First-principles data

NaNdO₂ (#141), (101) surface, outermost layer Na, subsurface O | DFT (r2SCAN) | surface energy γ: 0.77 J/m^2
Mo₀.₇₅Ir₀.₂₅O₂ (#136), random substitutional alloy | r2SCAN+U | formation energy from the elements: -1.79 eV atom⁻¹